{"formula": "gas-phase protolysis Ti(N(CH3)2)3Cp + HCOOH → Ti(N(CH3)2)2(HCOO)Cp + HN(CH3)2", "xc": "ωB97M-V//ωB97X-D3(BJ)", "Eckart tunneling factor at the highest transition state (100 °C)": 1, "Eckart tunneling factor at the highest transition state (200 °C)": 1, "Eckart tunneling factor at the highest transition state (300 °C)": 1, "Eckart tunneling factor at the highest transition state (400 °C)": 1}
{"formula": "the gas-phase ligand exchange MoH2Cp2 + SiCl4 → MoHCp2Cl + SiHCl3", "xc": "ωB97M-V//ωB97X-D3(BJ)", "Eckart tunneling factor at the highest transition state (100 °C)": 1, "Eckart tunneling factor at the highest transition state (200 °C)": 1, "Eckart tunneling factor at the highest transition state (300 °C)": 1, "Eckart tunneling factor at the highest transition state (400 °C)": 1}
{"formula": "homogeneous gas reaction in which Mo(CH2CHCHCH2)2 oxidatively adds H2O to afford MoH(CH2CHCHCH2)2(OH)", "xc": "ωB97M-V//ωB97X-D3(BJ)", "Eckart tunneling factor at the highest transition state (100 °C, singlet path)": 3.3, "Eckart tunneling factor at the highest transition state (200 °C, singlet path)": 2, "Eckart tunneling factor at the highest transition state (300 °C, singlet path)": 1.6, "Eckart tunneling factor at the highest transition state (400 °C, singlet path)": 1.4}
{"formula": "the gas-phase silylation Rh(hfac)(CO)2 + SiHCl3 → Rh(SiCl3)(CO)2 + Hhfac", "case": "Hhfac: hexafluoroacetylacetone (enol), hfac: hexafluoroacetylacetonate", "xc": "ωB97M-V//ωB97X-D3(BJ)", "Eckart tunneling factor at the highest transition state (100 °C)": 1, "Eckart tunneling factor at the highest transition state (200 °C)": 1, "Eckart tunneling factor at the highest transition state (300 °C)": 1, "Eckart tunneling factor at the highest transition state (400 °C)": 1}
{"formula": "gas-phase protolysis Rh(MeCp)(chd) + HCOOH → Rh(HCOO)(chd) + MeCpH", "case": "MeCpH: 1-methylcyclopentadiene, chd: 1,3-cyclohexadiene", "xc": "ωB97M-V//ωB97X-D3(BJ)", "Eckart tunneling factor at the highest transition state (100 °C)": 3.8, "Eckart tunneling factor at the highest transition state (200 °C)": 2.3, "Eckart tunneling factor at the highest transition state (300 °C)": 1.8, "Eckart tunneling factor at the highest transition state (400 °C)": 1.5}
{"formula": "gas-phase protolysis MoHCp(CO)3 + HCl → MoHCl(CO)3 + CpH", "xc": "ωB97M-V//ωB97X-D3(BJ)", "Eckart tunneling factor at the highest transition state (100 °C)": 1, "Eckart tunneling factor at the highest transition state (200 °C)": 1, "Eckart tunneling factor at the highest transition state (300 °C)": 1, "Eckart tunneling factor at the highest transition state (400 °C)": 1}
{"formula": "gas-phase Ir(hfac)(CO)2 + H2O oxidative addition yielding IrH(hfac)(OH)(CO)2", "case": "hfac: hexafluoroacetylacetonate", "xc": "ωB97M-V//ωB97X-D3(BJ)", "Eckart tunneling factor at the highest transition state (100 °C)": 4.1, "Eckart tunneling factor at the highest transition state (200 °C)": 2.2, "Eckart tunneling factor at the highest transition state (300 °C)": 1.7, "Eckart tunneling factor at the highest transition state (400 °C)": 1.4}
{"formula": "the gas-phase protolysis GeH4 + CH3C(O)OH → GeH3OC(CH3)(O) + H2", "xc": "ωB97M-V//ωB97X-D3(BJ)", "Eckart tunneling factor at the highest transition state (100 °C)": 2.2, "Eckart tunneling factor at the highest transition state (200 °C)": 1.6, "Eckart tunneling factor at the highest transition state (300 °C)": 1.4, "Eckart tunneling factor at the highest transition state (400 °C)": 1.3}
{"formula": "the gas-phase protolysis SiH3CH3 + H2 → SiH4 + CH4", "xc": "ωB97M-V//ωB97X-D3(BJ)", "Eckart tunneling factor at the highest transition state (100 °C)": 23, "Eckart tunneling factor at the highest transition state (200 °C)": 4.1, "Eckart tunneling factor at the highest transition state (300 °C)": 2.4, "Eckart tunneling factor at the highest transition state (400 °C)": 1.8}
{"formula": "vapor-phase conversion of W(CH3)F5 and Al(CH3)3 into W(CH3)2F4 and Al(CH3)2F by exchange of ligands", "xc": "ωB97M-V//ωB97X-D3(BJ) (ωB97X-V for some structures)", "Eckart tunneling factor at the highest transition state (100 °C)": 1, "Eckart tunneling factor at the highest transition state (200 °C)": 1, "Eckart tunneling factor at the highest transition state (300 °C)": 1, "Eckart tunneling factor at the highest transition state (400 °C)": 1}
{"formula": "the gas-phase protolysis MoBr4 + (CH3)3CNH2 → Mo((CH3)3CNH)Br3 + HBr", "xc": "ωB97M-V//ωB97X-D3(BJ)", "Eckart tunneling factor at the highest transition state (100 °C)": 1.1, "Eckart tunneling factor at the highest transition state (200 °C)": 1.1, "Eckart tunneling factor at the highest transition state (300 °C)": 1.1, "Eckart tunneling factor at the highest transition state (400 °C)": 1}
{"formula": "the gas-phase protolysis BBr2F + HF → BBrF2 + HBr", "xc": "ωB97M-V//ωB97X-D3(BJ)", "Eckart tunneling factor at the highest transition state (100 °C)": 1.8, "Eckart tunneling factor at the highest transition state (200 °C)": 1.4, "Eckart tunneling factor at the highest transition state (300 °C)": 1.3, "Eckart tunneling factor at the highest transition state (400 °C)": 1.2}
{"formula": "gas-phase reaction MoBr4 + HCOOH → Mo(HCOO)Br3 + HBr", "xc": "ωB97M-V//ωB97X-D3(BJ)", "Eckart tunneling factor at the highest transition state (100 °C)": 1, "Eckart tunneling factor at the highest transition state (200 °C)": 1, "Eckart tunneling factor at the highest transition state (300 °C)": 1, "Eckart tunneling factor at the highest transition state (400 °C)": 1}
{"formula": "gas-phase conversion of MoOF4 to MoO(SiCl3)F3 via silylation by Si2Cl6 with release of SiCl3F", "xc": "ωB97M-V//ωB97X-D3(BJ)", "Eckart tunneling factor at the highest transition state (100 °C)": 1, "Eckart tunneling factor at the highest transition state (200 °C)": 1, "Eckart tunneling factor at the highest transition state (300 °C)": 1, "Eckart tunneling factor at the highest transition state (400 °C)": 1}
{"formula": "gas-phase ligand exchange Cu(dmap)2 + SiH(CH3)3 → CuH(dmap) + Si(CH3)3(OCH(CH2N(CH3)2)(CH3))", "case": "dmap: 1-dimethylamino-2-propoxide", "xc": "ωB97M-V//ωB97X-D3(BJ)", "Eckart tunneling factor at the highest transition state (100 °C)": 1, "Eckart tunneling factor at the highest transition state (200 °C)": 1, "Eckart tunneling factor at the highest transition state (300 °C)": 1, "Eckart tunneling factor at the highest transition state (400 °C)": 1}
{"formula": "gas-phase reaction Zn(C2H5)2 + H2O2 → Zn(C2H5)(OOH) + C2H6", "xc": "ωB97M-V//ωB97X-D3(BJ)", "Eckart tunneling factor at the highest transition state (100 °C)": 2.8, "Eckart tunneling factor at the highest transition state (200 °C)": 1.8, "Eckart tunneling factor at the highest transition state (300 °C)": 1.5, "Eckart tunneling factor at the highest transition state (400 °C)": 1.3}